Computed values

CN in Pnnm, Be substituting for N, 1 in 16; rev-vdW-DF2 (remark: doubtful: the moment doesn't fit the electron count, so bands are partly filled on this k-mesh); net spin moment of the cell 0.873 μB; largest spin moment on one atom 0.184 μB
Rb2AsP2 in Fmmm, Pb_As center, on 1 of 6 sublattice sites; DFT (r2SCAN) (remark: doubtful: the moment doesn't fit the electron count, so bands are partly filled on this k-mesh); net spin moment of the cell 0.703 μB; largest spin moment on one atom 0.109 μB
Rb2Ag2SeTe in P-6m2, Ag_Te^{×} center, simulation box of 24 atoms; TM (remark: doubtful); net spin moment of the cell 0.321 μB; largest spin moment on one atom 0.029 μB
corundum-type In2O3 in R-3c, Ca substituting for In, 1 in 16; r²SCAN+rVV10; net spin moment of the cell 0.997 μB; largest spin moment on one atom 0.085 μB
monoclinic indium tantalate, Ca_In center, on 1 of 4 sublattice sites; DFT (LDA); net spin moment of the cell 0.932 μB; largest spin moment on one atom 0.089 μB
Ga3NPAs in P3m1, Si_As center (site 1 of 2), on 1 of 8 sublattice sites; r²SCAN+rVV10 (remark: doubtful: the moment doesn't fit the electron count, so bands are partly filled on this k-mesh); net spin moment of the cell 0.775 μB; largest spin moment on one atom 0.110 μB
Cu2SiTe3 in Cc, I substituting for Te (site 3 of 3), 1 in 18; MGGAC; net spin moment of the cell 1 μB; largest spin moment on one atom 0.192 μB
infinite-layer SrCuO2, Re_Sr center, on 1 of 8 sublattice sites; DFT (PBEsol) (remark: doubtful); net spin moment of the cell 2.077 μB
altaite (lead telluride), Pt_Pb center, on 1 of 16 sublattice sites; hybrid DFT (HSE06) (remark: doubtful); net spin moment of the cell 2 μB; largest spin moment on one atom 0.769 μB
W3MoS6Se2 in P-6m2, neutral W-on-Se antisite, 36-atom cell; rVV10 (remark: doubtful: the moment doesn't fit the electron count, so bands are partly filled on this k-mesh); net spin moment of the cell 0.879 μB; largest spin moment on one atom 0.466 μB
GeSi6 in R-3m, Al substituting for Ge, 1 in 8; TPSS (remark: doubtful); net spin moment of the cell 0.481 μB; largest spin moment on one atom 0.033 μB
MAX-phase Ti2GaN, vanadium dopant on a Ga site, on 1 of 8 sublattice sites; hybrid DFT (HSE06); net spin moment of the cell 2.865 μB; largest spin moment on one atom 2.393 μB